First-principles data

- 4H-silicon carbide, (P_C–O_i) defect complex, 4H polytype, charge 0, spin 1/2, on the quasi-cubic site of C, about C1 symmetry, nucleus: Si with 4 C at 1.91 to 1.93 Å, 3.18 Å from the atom with the most spin: r2SCAN on HSE06 geometries (remark: this charge is never the stable one; probably depends on the cell's size; sensitive to the k-mesh) net spin on the atom (in its Voronoi cell) 0.011 electrons